Simulation summary

* bare Au(111) substrate, ordered monolayer of the carboxylic acid C12H24O3 (R-COOH → RCOO* + ½ H2, R = 11-hydroxyundecyl), 5.49 molecules per nm², 2 per cell: optB88-vdW on rev-vdW-DF2 geometries (remark: this kind of calculation missed its lab check; such changes were mostly too negative; noisy by about 0.05 eV; without the herringbone reconstruction) work function difference (coated minus uncoated) -1.05 eV
* alpha-quartz silicon dioxide (space group P3₂21), Zr on the Si site adjacent to N on the O site, charge +2, spin 1/2, about C1 symmetry, nucleus: Zr with 6 O at 1.87 to 2.89 Å and 1 N at 2.17 Å, part of the defect, 2.17 Å from the atom with the most spin: DFT-HSE06 (remark: the isotropic part lacks core polarization) anisotropic component (A∥ − A_iso)/2 of the ⁹¹Zr hyperfine tensor -1.97 MHz
* a-HfO₂/a-SiO₂ MIM structure (TiN(001) electrodes, added O dose of 1.7 × 10¹⁴ atoms/cm²), Ti atom (bonded to 5 N at 2.05 to 2.25 Å and 1 Si at 2.87 Å; 1.9 Å from the defect's centre; in the electrode's outer plane against the amorphous SiO2) at an O vacancy (2.0 Å into the amorphous SiO2 from the electrode's outer plane) in a stack: DFT-r2SCAN (remark: one small model of the interface; the stack has a lower, rebuilt form) q_Bader(Ti) in the ground state 1.88 e
* ferroelectric orthorhombic hafnium dioxide, Ti on the Hf site adjacent to Al on the Hf site, charge 0, spin 1/2, about C1 symmetry, nucleus: Al with 6 O at 1.88 to 2.03 Å, part of the defect, 1.88 Å from the atom with the most spin: PBEsol on HSE06 geometries (remark: a lower, rearranged state exists; the electron may be partly the host's own) aluminum-27 nuclear quadrupole coupling eQV_zz/h -5.81 MHz, Voronoi spin population of the atom -0.007 electrons
* gallium(III) nitride (GaN), Ca on the Ga site, charge 0, spin 1/2, about Cs symmetry, nucleus: Ca with 4 N at 2.20 to 2.26 Å, part of the defect, 2.26 Å from the atom with the most spin: DFT-HSE06 (remark: the isotropic part lacks core polarization) a_iso for calcium-43 -12.1 MHz, anisotropic ⁴³Ca hyperfine constant b (A∥ = a + 2b) -6.92 MHz
* As₂Se₃ with an amorphous structure, one H2 molecule, at one cell's lowest site, centred 3.09 Å from the nearest atom of the undisturbed glass, closest contact H to Se 2.98 Å, at rest: r2SCAN+rVV10 (remark: a learned potential made the glass) ω_harm of the guest (highest mode, fixed host) 4270 cm-1, 2nd highest harmonic frequency of the guest (host atoms fixed) 330 cm-1, 3rd highest guest harmonic frequency in the frozen-host approximation 290 cm-1, harmonic vibrational frequency of the guest's 4th highest mode with the glass atoms frozen 250 cm-1, harmonic vibrational frequency of the guest's 5th highest mode with the glass atoms frozen 200 cm-1, harmonic vibrational frequency of the guest's 6th highest mode with the glass atoms frozen 150 cm-1
* ordered Hf₀.₅Zr₀.₅O₂ (space group Pc), Y on the Hf site adjacent to Mg on the Hf site, polar orthorhombic phase, Hf and Zr in alternate (001) planes, charge -1: DFT-r2SCAN (remark: such values missed their lab check) O 1s binding energy shift relative to defect-free bulk in the initial-state approximation (single atom 2.9 Å from the defect centre) 2.36 eV, O 1s binding energy shift from the defect-free crystal in the initial-state approximation, for one atom 3.1 Å from the defect centre (lower value of 2 site types at this distance) -0.37 eV, initial-state O 1s core-level binding energy shift relative to the pristine crystal for an atom 3.1 Å from the defect center (higher value of 2 inequivalent site types at that distance) -0.22 eV, O 1s binding energy shift relative to defect-free bulk in the initial-state approximation (single atom 3.7 Å from the defect centre) -0.09 eV, O 1s binding energy shift relative to defect-free bulk in the initial-state approximation (single atom 3.8 Å from the defect centre) -0.48 eV, O 1s binding energy shift from the defect-free crystal in the initial-state approximation, for one atom 3.9 Å from the defect centre (lower value of 2 site types at this distance) -0.43 eV
* O_i near the interfaces of HfO₂ with a SiO₂ interlayer on Si(110), 1.1 Å into the amorphous SiO2 from interface 1, the upper (110) face of Si against SiO2, bonded to 2 Si at charge 0, bonded to 2 Si at charge -2, Fermi level at the VBM of Si, against O2 molecules: DFT-r2SCAN (remark: one site in one model; its rebonding leaves an atom further out short of a bond; not checked against measurements) formation energy (q = -1) 0.15 eV, formation energy (q = -2) 0.43 eV
* hexagonal ruthenium metal (Ru) (space group P6₃/mmc), substitutional S impurity, 96-site supercell: DFT-r2SCAN q_Bader(S) -0.54 e, shortest S-Ru interatomic distance 2.36 Å, off-center displacement of S 0.48 Å, S coordination number (CN) 6, relaxation volume 1.4 Å^3, minimum principal value of the elastic dipole tensor P_ij 1.6 eV
* TiN(100) (clean surface), Cl atom (in C2H6ClSi; bonded to Si, and to Ti of the surface) of reacted SiMe2Cl2 (split into C2H6ClSi (on Ti) and Cl (on Ti)), coverage 0.86 per nm²: r2SCAN ΔSCF on r2SCAN+rVV10 geometries (remark: its lab check passed, but had no case like this; other products may be lower) E_B(Cl 2p3/2) (E_F = 0, calibrated to one experimental line) 199.58 eV
* cubic carbon (C) (space group Fd-3m), Mg at an interstitial site, charge -2, no free-carrier scattering: r2SCAN + T-matrix and Boltzmann transport (remark: this method missed its lab check on dopants that give free carriers) lattice thermal conductivity κ_L (300 K, 1e17 defects/cm³) 2310 W/mK, lattice thermal conductivity at 300 K for a defect concentration of 1 × 10¹⁸ cm⁻³ 2090 W/mK, lattice heat conductivity for 1 × 10¹⁹ defects per cubic centimeter at 300 K 1240 W/mK, κ_L at 300 K with 1 × 10²⁰ defects/cm³ 453 W/mK
* adsorbate-free α-Al₂O₃(1-102), ordered monolayer of the phosphonic acid C4H11O3P (R-PO(OH)2 → RPO3H* + H*, R = butyl, H* on a surface anion), 4.11 molecules per nm², 1 per cell: r2SCAN+rVV10 on rev-vdW-DF2 geometries (remark: this kind of calculation missed its lab check; such changes were mostly too negative) Φ_coated − Φ_uncoated (step in E_vac at zero band bending) -1.14 eV
* gallium(III) antimonide (GaSb), H at an interstitial site adjacent to Si on the Sb site, charge 0, C3v symmetry, atom: the defect's H, with 1 Si and 1 Ga as neighbours: DFT-r2SCAN Si–H–Ga bond angle 180 °
* amorphous Ga-Zn oxide (Ga:Zn = 5:1), O atom (bonded to 3 Ga at 1.80 to 1.88 Å), defect-free, quenched sample 4: HSE06 on r2SCAN geometries (remark: such values missed their lab check; a learned potential made the glass) ¹⁷O QCC (C_Q) 4.79 MHz
* H interstitial in amorphous In-Ta-O (In:Ta = 5:1), charge -1, as a hydroxyl whose O is bonded to In at 2.14 Å, In at 2.17 Å, with the next O 1.92 Å from H: DFT-r2SCAN (remark: a learned potential made the glass; this method's wavenumbers just missed their lab check) harmonic O–H stretch wavenumber 3433 cm-1, O–H bond length 0.980 Å, Q_B(H) 0.60 e
* cubic vanadium mononitride (VN) (space group Fm-3m), in tension along [111], other stresses relaxed: RPBE (remark: in r2SCAN the structure is unstable, or nearly so, even before it's strained) true tensile stress at 30% strain 77.6 GPa, true tensile stress at 32.5% strain 82.6 GPa, true tensile stress at 35% strain 87.3 GPa, true tensile stress at 37.5% strain 91.4 GPa, true tensile stress at 40% strain 94.9 GPa, true tensile stress at 42.5% strain 97.3 GPa